Calculated properties

Compound	Symmetry	Case	Method	Remark	Result
InP	F-43m	(100) surface, 20.7 Å slab, relaxed in the 1×1 cell, cut between atomic planes 1.48 Å apart, with P outermost on one side and In on the other, on the side cut with P outermost, for the P atom 1.95 Å below the outermost atom	r²SCAN	the clean faces are a reconstruction, which may need heat to form; may depend on the slab's thickness	outward displacement from the ideal bulk position 0.05 angstrom; displacement parallel to the surface from the ideal bulk site 0.52 angstrom; net Bader charge -0.70 e; minimum P-P distance 2.213 angstrom; on-site magnetic moment m 0.00 μB
nickel disilicide (NiSi2)	-	open step along [11-2] on the (111) surface, fluorite structure, unreconstructed, terrace ending in a whole Si-Ni-Si layer, one layer high, from the vicinal (375) surface with terraces 9.5 Å wide, second lowest-energy edge termination in PBEsol at midway chemical potentials, whose least coordinated atom is Si with 5 neighbours, stoichiometric, for the Si atom with 8 neighbours within 2.80 Å	PBEsol	-	z − z_bulk (z along the outward normal of the vicinal surface) 0.19 angstrom; average bond length change relative to bulk 1.6 %
Co	P63/mmc	kink in the close-packed steps (A and B in turn) on the (0001) surface, unreconstructed, from the vicinal (-1 3 -2 18) surface with kinks 6.1 Å apart and terraces 7.7 Å wide, mean of the A and B steps, mean over the Co atoms with 8 neighbours within 2.92 Å	PBEsol	-	z − z_bulk (z along the outward normal of the vicinal surface) -0.08 angstrom; average bond length change relative to bulk -1.3 %; occupied d-band center relative to the Fermi level -2.00 eV; on-site magnetic moment m 1.73 μB
hexagonal titanium disilicide (TiSi2)	P6222	(0001) surface, C40 structure, 19.7 Å slab, relaxed in the 1×1 cell, cut between atomic planes 2.19 Å apart, with Ti and Si outermost on both sides, for the Ti atom 2.21 Å below the outermost atom	r²SCAN	-	outward displacement from the ideal bulk position 0.00 angstrom; displacement parallel to the surface from the ideal bulk site 0.00 angstrom; net Bader charge 1.22 e; shortest titanium-silicon distance 2.553 angstrom
FePt	P4/mmm	(001) surface, L10 structure, 18.6 Å slab, relaxed in the 1×1 cell, cut between atomic planes 1.86 Å apart, with Fe outermost on one side and Pt on the other, on the side cut with Fe outermost, for the Pt atom 1.81 Å below the outermost atom	PBEsol	-	outward displacement from the ideal bulk position 0.01 angstrom; displacement parallel to the surface from the ideal bulk site 0.00 angstrom; net Bader charge -0.65 e; shortest platinum-iron distance 2.623 angstrom; on-site magnetic moment m 0.34 μB
tetragonal dititanium nitride (Ti2N)	P42/mnm	(001) surface, anti-rutile-type structure, 18.1 Å slab, relaxed in the 1×1 cell, cut between atomic planes 1.51 Å apart, with Ti and N outermost on both sides, for the Ti atom 0.04 Å below the outermost atom	r²SCAN	r2SCAN probably overstates the clean faces' magnetism	outward displacement from the ideal bulk position -0.08 angstrom; displacement parallel to the surface from the ideal bulk site 0.15 angstrom; net Bader charge 0.73 e; shortest titanium-nitrogen distance 1.926 angstrom; on-site magnetic moment m 0.43 μB
Ir	Fm-3m	step along [1-12] on the (110) surface, unreconstructed, one layer high, from the vicinal (13 11 -1) surface with terraces 13.3 Å wide, mean over the Ir atoms with 7 neighbours within 3.25 Å	PBEsol	-	z − z_bulk (z along the outward normal of the vicinal surface) -0.14 angstrom; average bond length change relative to bulk -2.5 %; occupied d-band center relative to the Fermi level -2.97 eV
Rh	Fm-3m	step along [1-12] on the (110) surface, unreconstructed, one layer high, from the vicinal (13 11 -1) surface with terraces 13.1 Å wide, for the Rh atom with 8 neighbours within 3.20 Å	PBEsol	-	z − z_bulk (z along the outward normal of the vicinal surface) -0.07 angstrom; average bond length change relative to bulk -1.4 %; occupied d-band center relative to the Fermi level -2.51 eV